Compound & Symmetry & Theory & Result \\
\hline
trigonal CrCaLiF6 & #149 & r²SCAN+U shifted to the HSE06 gap & direct-transition absorption onset at α = 1 × 10⁴ cm⁻¹ 6.14 eV; calculated excess of the optical onset over the energy gap 0.16 eV; direct-transition absorption onset at α = 10 × 10⁴ cm⁻¹ 8.54 eV; α at 589 nm (direct transitions only) 0.00 per μm; η_max of an ideal 0.5 μm thick solar cell (direct transitions only) 0.0 % \\
rhombohedral ordered In0.5Al0.5F3 & #148 & r²SCAN & electron DOS mass mde 0.61 m0; electron effective density of states (Nc) at room temperature 1.2e+19 cm⁻³; effective mass (holes) 9.3 m0; valence-band density-of-states effective mass 20 m0; effective density of states in the valence band at room temperature 2.2e+21 cm⁻³; splitting of the top two valence bands 0.00 eV \\